| Crystal | Case | Method | Remark | Energy relative to bulk wurtzite (P63mc) and isolated H2O at 0 K [meV per cation] |
|---|---|---|---|---|
| 6-cation-layer free-standing (10-10) slab of hexagonal wurtzite ZnO (P63mc) | 2×1 slab, coverage of 1 H2O per 34 Å² on each face | r2SCAN+rVV10 | not checked against measurements | 112.2 |